Calculated properties

amorphous InGaZnO$_4$, O atom (bonded to 3 Ga; 3.04 Å from the defect) at interstitial H (charge -1; as a hydroxyl; nearest metals Ga at 2.5 Å, Ga at 2.5 Å, Ga at 2.8 Å, Ga at 2.9 Å and In at 3.0 Å)
functional: DFT (r2SCAN)
remark: not checked against measurements; a learned potential made the glass; metals trap two of the electrons, and in HSE06 such forms are almost never as stable as charge +1; includes a lasting rearrangement of the glass; without the cell's charged background, about 0.2 eV higher per unit of positive charge; with the core hole its sign may differ
initial-state oxygen 1s core-electron binding energy minus its mean value in the film without defects: 0.03 eV
initial-state O 1s core-level shift (CLS) from the same atom's binding energy in the pristine structure: -0.87 eV